Formula  Symmetry  Functional  Spectral width of the hyperbolic region [eV]  Metric chroma (C*)  Lightness index L*  CIELAB a*  CIELAB b*  Minimum plasma frequency over polarization directions [eV]
TiWTc2  Fm-3m  DFT (r2SCAN)  0.00  3  81.3  3  1  4.21
ThFe2Si2  I4/mmm  r2SCAN+rVV10  0.00  4  71  3  -1  1.90
Ho10Tl3Bi3  P-62m  r2SCAN+rVV10  0.00  1  75.1  0.00  1  1.23
Y4SiTe3  Cmmm  DFT (r2SCAN)  0.00  7  63  -2  6  3.22
Sr4Nb25O40  P2/m  DFT (r2SCAN)  0.00  4  68  -2  3  1.43
Er3Cu4Ge4  Immm  DFT (r2SCAN)  0.00  4  73  4  -1  2.59
Sc3TiPd4  P4/mmm  DFT (r2SCAN)  0.00  23  69  15  17  2.80
rock-salt ZrC  Fm-3m  DFT (r2SCAN)  0.00  5  72  1  5  3.25
NbSiSb  P4/nmm  DFT (r2SCAN)  0.00  6  75.5  0.00  -6  2.32
Fe5Ni4  I4/mmm  DFT (r2SCAN)  0.00  3  84  0.00  3  6.16
Ga2Sb2Te5  P-3m1  DFT (r2SCAN)  0.00  6  84  3  -5  2.74
Bi3SbTe2  C2/c  r2SCAN+rVV10  0.00  0.0  93.8  0.00  0.0  5.77
MnFeCo6  Amm2  DFT (r2SCAN)  0.00  1  79  1  -1  6.43
Ti6CSe2  P-62m  DFT (r2SCAN)  0.00  5  80.9  0.00  5  2.06
TiTaMo  I4mm  r2SCAN+rVV10  0.00  1  79  0.00  1  3.82
Fe5Co4  I4/mmm  DFT (r2SCAN)  0.00  2  77  1  2  6.73